At the r2SCAN level, a Ti dopant on a Si site neighboring a B dopant on a Si site in beta-Si<sub>3</sub>N<sub>4</sub> (charge -1, atom: Ti with 5 N at 1.85 to 2.77 Å, part of the defect) shows a Bader charge of Ti (ground state) of 2.04 e.